At the r2SCAN+rVV10 level, a PtCoO2(01-12)/CaSO4(100) stack (remark: this method failed a lab check: work of separation) shows a W_sep of 0.94 J m⁻².
At the r2SCAN level, the a-HfO2/largely disordered Ba interface, interfacial oxygen 4.5 nm⁻² (remark: a learned potential made the glass) shows a work function of the separated electrode of 2.612 eV.
According to r2SCAN+rVV10 with HSE06 band edges, cubic C(110) grown on CaZn2As2(0001) has a VBO (C − CaZn2As2) of -1.21 eV and a CBO (C − CaZn2As2) of 2.89 eV.
At the r2SCAN+rVV10 level, a TiSi2(111) (Fddd)/BaNb2O6(001) stack shows a shortest interatomic distance across the interface of 1.63 Å and an interface dipole potential step ΔV of 0.61 eV.
According to r2SCAN with HSE06 band edges, Li on GaSb(001) (remark: this method failed a lab check: a barrier's change between two contacts on one III–V crystal; this method failed a lab check: a barrier's change between two nitrides or other such compounds on Si or Ge) has an n-type Schottky barrier height of 0.34 eV and a p-type Schottky barrier height of 0.20 eV.
According to r2SCAN+rVV10, Fm-3m TiC(100) on P-4m2 Si3Ge(112) [diamond structure (110)] has a shortest interatomic distance across the interface of 1.87 Å and an interface dipole potential step ΔV of 0.15 eV.
According to HSE06, TiSi(010)/Si(110) interface with C substituted for Si (1.59×10¹⁴ per cm²) (remark: another sort of site lies lower; an idealized interface; the same calculation in r2SCAN failed its lab check) has an n-type Schottky barrier height of 0.47 eV and a p-type Schottky barrier height of 0.68 eV.
At the r2SCAN level, a PdPb2/AlGaAs2(001) stack shows a γ_int of 0.72 J m⁻².
According to r2SCAN, the Bi-on-Ge or Bi-on-Si substitutional defect at the interface of SiO2 on (001) Si0.75Ge0.25 (0.83×10¹⁴ per cm²) (remark: includes band bending; an idealized interface; this method failed its lab check) has a dopant-induced potential step at the SiO2/Si0.75Ge0.25 interface (positive when SiO2 bands rise relative to Si0.75Ge0.25) of -0.36 eV.
At the r2SCAN+rVV10 level, an YPt2(100)/HfGe2(010) stack shows a W_sep of 3.21 J m⁻², a shortest interatomic distance across the interface of 2.51 Å and a contact potential difference of 0.61 eV.
According to r2SCAN+rVV10 with HSE06 band edges, LiI(100) grown on Ag2SO4(001) has a VBO (LiI − Ag2SO4) of 0.40 eV and a CBO (LiI − Ag2SO4) of 2.20 eV.
According to r2SCAN+rVV10 with HSE06 band edges, I41/amd BaCu2O2(001) on C2/m Gd3BiO3(100) (remark: 4f levels left out) has a VBO (BaCu2O2 − Gd3BiO3) of -2.81 eV and a CBO (BaCu2O2 − Gd3BiO3) of -0.84 eV.
According to r2SCAN+rVV10, monolayer MoSi2N4 on TiN(110) has an unrelaxed W_sep of 0.751 J m⁻², a vertical separation d_z at the interface of 2.651 Å, a work function Φ of the contact of 3.078 eV and a ΔE_vac on adding the sheet of 0.330 eV.
At the r2SCAN with HSE06 band edges level, a LaPt2/4H-SiC(0001) stack (remark: this method failed its lab check) shows an n-type Schottky barrier height of 1.84 eV and a p-type Schottky barrier height of 1.30 eV.
According to r2SCAN+rVV10, a NdSe(100)/InN(11-20) stack has a shortest interatomic distance across the interface of 2.40 Å and an interface dipole potential step ΔV of -1.57 eV.
At the r2SCAN+rVV10 level, a ZrB12(110)/GaSb(110) stack shows a shortest interatomic distance across the interface of 2.12 Å and an interface dipole potential step ΔV of 0.21 eV.
At the r2SCAN+rVV10 level, Fm-3m LaS(100) on I4/mcm Mo5Si3(101) shows a W_sep of 1.97 J m⁻², a shortest interatomic distance across the interface of 2.52 Å and a contact potential difference of -2.53 eV.
According to r2SCAN, TiSi(111)/Si(001) interface with S substituted for Si (1.12×10¹⁴ per cm²) (remark: a lone dopant may differ; an idealized interface; this method failed its lab check) has an energy with respect to the main interfacial site when replacing Si in the silicon interior of 1.96 eV, an energy change on moving the dopant from the main interface site to the Si lattice site in the seventh atomic layer on the Si side of 2.28 eV, an energy at the substitutional site in the third Si atomic layer relative to the main interface site of 1.21 eV, an energy at an interstitial site in the interface with respect to the main interfacial site of 0.02 eV, an energy on the substitutional site in the first atomic layer of Si relative to the main interface site of 0.61 eV and a ΔE vs. main interface site (Si site, TiSi atomic layer 1) of 0.18 eV.
At the r2SCAN level, an Y5Si3/Si(111) stack, with interfacial Al shows a γ_int of 0.16 J m⁻².
According to r2SCAN+rVV10 with dielectric-dependent hybrid r2SCAN band edges, MgGeAs2(101) grown on MgGeP2(101), fit 2 (remark: this method missed its lab check) has a VBO (MgGeAs2 − MgGeP2) of 0.56 eV and a CBO (MgGeAs2 − MgGeP2) of -0.02 eV.
According to HSE06 with spin–orbit coupling, the junction between Cd0.8125Mg0.1875S0.5Te0.5 and CdMgSe (Cd fraction 0.5) (substrate: ZnTe(001)) has a CBO (Cd0.5Mg0.5Se − Cd0.8125Mg0.1875S0.5Te0.5) of 0.072 eV, a VBO (Cd0.8125Mg0.1875S0.5Te0.5 − Cd0.5Mg0.5Se) of 0.674 eV, a calculated bandgap of Cd0.8125Mg0.1875S0.5Te0.5 of 1.563 eV and a calculated bandgap of Cd0.5Mg0.5Se of 2.309 eV.
According to r2SCAN+rVV10, Fm-3m PaAs(100) on P63/m LaBr3(10-11) has a shortest interatomic distance across the interface of 2.87 Å and an interface dipole potential step ΔV of -0.71 eV.
According to r2SCAN+rVV10, Cc Cu2SnS3(010) on Fm-3m PbS(110) has a W_sep of 0.66 J m⁻², a shortest interatomic distance across the interface of 2.43 Å and an interface dipole potential step ΔV of 0.58 eV.
According to r2SCAN+rVV10, a Nb3Te(110)/SrMg(110) stack has a W_sep of 1.95 J m⁻², a shortest interatomic distance across the interface of 2.87 Å and a contact potential difference of 0.71 eV.